Calculated properties

Compound, Symmetry, Case, Theory, Remark, Result
cubic ZrC (zirconium(IV) carbide), No. 225, "vacancy-mediated migration of silicon, at a Zr lattice site with a paired Zr vacancy, rich limits bounded by the pure elements or by spontaneously forming vacancies, no competing compounds included", optB86b-vdW on r2SCAN geometries, the same calculation in r2SCAN missed its lab check; a lower path may be missing; diffusion in real samples may be far faster, activation energy for diffusion including vacancy formation in the zirconium-rich limit 9.57 eV; activation energy for diffusion including vacancy formation in the carbon-rich limit 8.39 eV
orthorhombic TiSi₂ (titanium disilicide), No. 63, "vacancy-mediated migration of tungsten, replacing titanium, paired with a titanium vacancy, axes a < c < b, rich limits from the pure elements or spontaneous vacancy formation, competing compounds not considered", optB86b-vdW on r2SCAN geometries, the same calculation in r2SCAN missed its lab check; an upper bound; diffusion in real samples may be far faster, activation energy for diffusion including vacancy formation in the titanium-rich limit 7.81 eV; activation energy for diffusion including vacancy formation in the silicon-rich limit 6.11 eV
cubic ScAl, No. 221, "vacancy-mediated migration of molybdenum, Mo on an Sc site next to an Sc vacancy, the lowest-energy complex having Mo shifted to Al's site, μ limits set by elemental references or spontaneous vacancies, other phases excluded", PBEsol on r2SCAN geometries, "the same calculation in r2SCAN missed its lab check; the whole cell distorts, so it may depend on the cell's size; diffusion in real samples may be far faster", activation energy for diffusion including vacancy formation in the scandium-rich limit 2.64 eV; activation energy for diffusion including vacancy formation in the aluminum-rich limit 1.70 eV
HfC, Fm-3m, "Co migration by the vacancy mechanism, on Hf's site, paired with a vacancy of Hf, rich limits set by the pure elements or spontaneous vacancies, ignoring other compounds", r2SCAN, this method missed its lab check; a lower path may be missing; diffusion in real samples may be far faster, activation energy for diffusion including vacancy formation in the hafnium-rich limit 10.91 eV; activation energy for diffusion including vacancy formation in the carbon-rich limit 9.47 eV
hexagonal VN (vanadium(III) nitride), No. 187, "vacancy-mediated migration of zinc, at a N lattice site with a paired N vacancy, rich limits bounded by the pure elements or by spontaneously forming vacancies, no competing compounds included", r2SCAN, this method missed its lab check; an upper bound; a structure wasn't relaxed in its final electronic state; diffusion in real samples may be far faster, activation energy for diffusion including vacancy formation in the vanadium-rich limit 3.88 eV; activation energy for diffusion including vacancy formation in the nitrogen-rich limit 6.59 eV
Zr, P63/mmc, "Hf migration by the vacancy mechanism, on Zr's site, paired with a vacancy of Zr", RPBE on r2SCAN geometries, the same calculation in r2SCAN missed its lab check on differences between solutes, diffusion activation energy at the equilibrium vacancy concentration 2.89 eV; extrinsic diffusion activation energy (fixed vacancy concentration) 0.84 eV
Ta2C, P-3m1, "Li migration by the vacancy mechanism, on Ta's site, paired with a vacancy of Ta, rich limits set by the pure elements or spontaneous vacancies, ignoring other compounds", PBEsol on r2SCAN geometries, the same calculation in r2SCAN missed its lab check; diffusion in real samples may be far faster, activation energy for diffusion including vacancy formation in the tantalum-rich limit 8.27 eV; activation energy for diffusion including vacancy formation in the carbon-rich limit 7.27 eV
cubic RhAl (rhodium aluminide), No. 221, "vacancy-mediated migration of antimony, Sb on an Rh site next to an Rh vacancy, the lowest-energy complex having Sb shifted to Al's site, μ limits set by elemental references or spontaneous vacancies, other phases excluded", RPBE on r2SCAN geometries, the same calculation in r2SCAN missed its lab check; may not be converged with the cell's size; an upper bound; diffusion in real samples may be far faster, activation energy for diffusion including vacancy formation in the rhodium-rich limit 4.33 eV; activation energy for diffusion including vacancy formation in the aluminum-rich limit 2.75 eV
hexagonal ZrB₂ (zirconium boride), No. 191, "vacancy-mediated migration of cadmium, at a Zr lattice site with a paired Zr vacancy, rich limits bounded by the pure elements or by spontaneously forming vacancies, no competing compounds included", RPBE on r2SCAN geometries, the same calculation in r2SCAN missed its lab check; may not be converged with the cell's size; diffusion in real samples may be far faster, activation energy for diffusion including vacancy formation in the zirconium-rich limit 9.95 eV; activation energy for diffusion including vacancy formation in the boron-rich limit 6.96 eV
tetragonal TiAl₃ (titanium trialuminide), No. 139, "vacancy-mediated migration of rhenium, Re on an Al site next to an Al vacancy, the lowest-energy complex having Re shifted to Ti's site, μ limits set by elemental references or spontaneous vacancies, other phases excluded", RPBE on r2SCAN geometries, the same calculation in r2SCAN missed its lab check; diffusion in real samples may be far faster, activation energy for diffusion including vacancy formation in the titanium-rich limit 2.62 eV; activation energy for diffusion including vacancy formation in the aluminum-rich limit 3.14 eV
trigonal Nb₂N (niobium subnitride), No. 162, "vacancy-mediated migration of yttrium, at a Nb lattice site with a paired Nb vacancy, rich limits bounded by the pure elements or by spontaneously forming vacancies, no competing compounds included", PBEsol on r2SCAN geometries, the same calculation in r2SCAN missed its lab check; diffusion in real samples may be far faster, activation energy for diffusion including vacancy formation in the niobium-rich limit 6.47 eV; activation energy for diffusion including vacancy formation in the nitrogen-rich limit 4.86 eV
hexagonal HfB₂ (hafnium diboride), No. 191, "vacancy-mediated migration of sodium, at a Hf lattice site with a paired Hf vacancy, rich limits bounded by the pure elements or by spontaneously forming vacancies, no competing compounds included", optB86b-vdW on r2SCAN geometries, the same calculation in r2SCAN missed its lab check; may not be converged with the cell's size; diffusion in real samples may be far faster, activation energy for diffusion including vacancy formation in the hafnium-rich limit 10.66 eV; activation energy for diffusion including vacancy formation in the boron-rich limit 7.54 eV